3-atom niobium cluster on the (0001) surface of ruthenium, best structure from the search, no reaction with the substrate by PBEsol (remark: the same calculation in r2SCAN+rVV10 missed its lab check) -> Eb/n relative to isolated adatoms (positive = attractive) -0.08 eV, E_detach (one atom to an isolated adatom) -0.06 eV, formation energy per atom relative to the bulk metal 0.13 eV
amorphous SiO₂ surface at a coverage of 4.1 Si-CH₃ groups per nm², O atom (in OH; bonded to H, and to Si of the surface) of reacted OH (bonded to the surface, from which CH3 came loose), θ = 0.69 nm⁻² by PBEsol ΔSCF on r²SCAN+rVV10 geometries (remark: its lab check passed, but had no case like this; one small patch, and a learned potential made the glass; other products may be lower) -> O 1s BE (vs. E_vac of the adsorbate-free surface, one-point calibration to experiment) 537.69 eV, O 1s BE shift from the substrate signal 0.39 eV
Si4O5N2 on Si(001), Si atom (bonded to 2 O at 1.63 to 1.64 Å, 1 N at 1.72 Å and 1 Si at 2.34 Å; 4.4 Å from the defect's centre; 0.9 Å into the amorphous Si4O5N2 from the interface) at interstitial H (charge -1; 1.4 Å into the Si from the interface) in a stack by HSE06 (remark: one small model of the interface) -> ground-state Si partial charge from intrinsic atomic orbitals 1.28 e
InGaZnO₄ in a low-density amorphous state at 5.24 g/cm³, Zn atom (bonded to 4 O; 3.82 Å from the defect) at interstitial H (charge +1; as a hydroxyl; nearest metals Zn at 2.6 Å, Zn at 2.6 Å, In at 2.8 Å, In at 2.9 Å and Ga at 3.2 Å) by HSE06 on r²SCAN geometries (remark: such values missed their lab check; a learned potential made the glass) -> ⁶⁷Zn NMR quadrupolar coupling parameter C_Q -27.1 MHz